Computed values

crystal	space group	functional	remark	result
VWSe4	P-6m2	HSE06	-	theoretical Eg^dir 0.35 eV
ZnCaOSe	P63mc, hexagonal	r²SCAN+SOC	-	valence-band spin splitting Δv 0.00 meV; SOC-induced conduction-band spin splitting 0.00 meV; spin-splitting parameter α of the conduction band 0.13 eV Å
ThNd2S5	Pnma, orthorhombic	r2SCAN	4f levels left out	hull distance 0.0 meV/atom; mass per unit volume 5.97 g cm⁻³; formation energy per atom including spin-orbit coupling -2.354 eV/atom
Fe2Cr3Si2	R3m, rhombohedral	r2SCAN	-	Cr 3d electron count per atom (filled states) 5.2; centroid of the occupied Cr 3d PDOS (EF = 0) -2.48 eV; Fe 3d electron count per atom (filled states) 7.0; centroid of the occupied Fe 3d PDOS (EF = 0) -2.08 eV; Si 3p electron count per atom (filled states) 2.9; centroid of the occupied Si 3p PDOS (EF = 0) -4.78 eV
SrEuAu2P2	P-3m1	r2SCAN	-	saturation magnetization 0.60 T; degree of spin polarisation at the Fermi energy 83 %
Rb2MnPdBr6	Fm-3m	r²SCAN+U+rVV10	-	Rb 4p electron count per atom (filled states) 6.0; rubidium 4p band centre (filled states only, valence band top at zero) -9.78 eV; Mn 3d electron count per atom (filled states) 5.2; manganese 3d band centre (filled states only, valence band top at zero) -3.52 eV; Pd 4d electron count per atom (filled states) 8.8; palladium 4d band centre (filled states only, valence band top at zero) -2.17 eV
SnMn2O4	Imma, orthorhombic	HSE06	-	largest sphere-integrated Mn moment magnitude 4.24 Bohr magnetons
Al4CO4	Cmc21	r2SCAN	-	Pugh's ductility index (B/G) 1.89; vl 9.26 km/s; transverse sound velocity 5.16 km/s; mean sound velocity vm 5.75 km/s; TD 740 K; κL,min 2.0 W m⁻¹ K⁻¹